Calculated properties

r²SCAN+rVV10 run on a free-standing (111) film of 5 cation layers cut from polar orthorhombic (Pca21) HfO2, polar axis c, with 5 H2O taken up on each face per 45 Å² cell (remark: not checked against measurements) finished: relative change in interlayer spacing from the bulk value for cation layers 1 and 2 (layer 1 at the positive face of the polarisation) = 1.0 %, relative change in interlayer spacing from the bulk value for cation layers 2 and 3 (layer 1 at the positive face of the polarisation) = 0.8 %, relative change in interlayer spacing from the bulk value for cation layers 3 and 4 (layer 1 at the positive face of the polarisation) = 0.7 %, relative change in interlayer spacing from the bulk value for cation layers 4 and 5 (layer 1 at the positive face of the polarisation) = 0.5 %
r²SCAN+rVV10 run on Pca2_1 Hf0.5Zr0.5O2 (001) slab in vacuum (12 cation layers), polar along c, Hf and Zr ordered in alternate layers, positive face carrying 1 extra OH⁻ and negative face 1 extra H⁺ per 26 Å² (remark: not checked against measurements) finished: relative change in interlayer spacing from the bulk value for cation layers 1 and 2 (layer 1 at the positive face of the polarisation) = -4.0 %, relative change in interlayer spacing from the bulk value for cation layers 2 and 3 (layer 1 at the positive face of the polarisation) = -0.6 %, relative change in interlayer spacing from the bulk value for cation layers 3 and 4 (layer 1 at the positive face of the polarisation) = -0.4 %, relative change in interlayer spacing from the bulk value for cation layers 4 and 5 (layer 1 at the positive face of the polarisation) = -0.2 %, relative change in interlayer spacing from the bulk value for cation layers 5 and 6 (layer 1 at the positive face of the polarisation) = -0.2 %, relative change in interlayer spacing from the bulk value for cation layers 6 and 7 (layer 1 at the positive face of the polarisation) = -0.1 %
r²SCAN+rVV10 run on a free-standing (100) film of 6 cation layers cut from non-polar orthorhombic (Pbcn) ZrO2, indexed on a 5.0 × 5.6 × 5.2 Å cell, with 2 H2O taken up on each face per 29 Å² cell (remark: not checked against measurements; the Pbcn crystal isn't quite a minimum) finished: percent change in the distance between cation planes 1 and 2 with respect to the bulk (counting inward from each surface and averaging the two) = 2.8 %, percent change in the distance between cation planes 2 and 3 with respect to the bulk (counting inward from each surface and averaging the two) = -2.5 %, percent change in the distance between cation planes 3 and 4 with respect to the bulk (counting inward from each surface and averaging the two) = 1.7 %